- TaWSe₂Te₂ in P3m1, No. 156, point defect Bi(Se) (next to 3 W), 1 of 8 replaced: PET-OMat-S (machine-learned potential) (remark: doubtful: it includes the strain energy of another functional's geometry) ΔE_sub 1.92 eV
- TiSn2SSe5 in Cm, Bi substituting for Sn (next to 1 S and 5 Se), 1 in 6: rev-vdW-DF2 ΔE_sub 0.32 eV
- ZrN in P63/mmc, B substituting for N, under +0.8% of biaxial strain in the (0001) plane, 1 in 18: optB88-vdW (remark: doubtful: it includes the strain energy of another functional's geometry) ΔE_sub 3.28 eV
- ordered Si₀.₅Sn₀.₅ in R-3m, No. 166, point defect Ga(Si), 1 of 14 replaced: PET-OMAD-S (machine-learned potential) ΔE_sub -0.60 eV
- WO3 in Pm-3m, F substituting for O, 1 in 24: DFT (PBEsol) (remark: doubtful) ΔE_sub -1.49 eV
- MgBa₂B₆O₁₂ in R-3, No. 148, point defect K(Ba), 1 of 4 replaced: WC (remark: doubtful: it includes the strain energy of another functional's geometry) ΔE_sub 5.25 eV
- InAlHgS₂Se₂ in C2, No. 5, point defect Ag(Hg), 1 of 5 replaced: r2SCAN meta-GGA (remark: doubtful: it includes the strain energy of another functional's geometry) ΔE_sub 0.98 eV
- ordered Hf₀.₅Zr₀.₅N in P4/mmm, No. 123, point defect Ta(Zr), -0.8% (001) epitaxial strain, dopant fraction 1/8: PET-OMat-S (machine-learned potential) ΔE_sub 1.62 eV